Calculated properties

detailed balance with unit sticking on optB88-vdW//rev-vdW-DF2 predicts that CH3Cl surface species on a Mo3Si(110) slab with silicon termination (remark: the same calculation in rev-vdW-DF2 missed its lab check on binding energies) has a log₁₀ of the desorption rate coefficient in s⁻¹ at 200 °C of 10.0, a log₁₀ of the desorption rate coefficient in s⁻¹ at 300 °C of 10.8 and a log₁₀ of the desorption rate coefficient in s⁻¹ at 400 °C of 11.4. detailed balance with unit sticking on rev-vdW-DF2 gives SiF2I2 adsorbate on Si-terminated RhSi(011) with the MnP structure (lattice axes b < a < c) (remark: this method missed its lab check on binding energies) a log₁₀ of the desorption rate coefficient in s⁻¹ at 200 °C of 10.1, a log₁₀ of the desorption rate coefficient in s⁻¹ at 300 °C of 11.2 and a log₁₀ of the desorption rate coefficient in s⁻¹ at 400 °C of 11.9.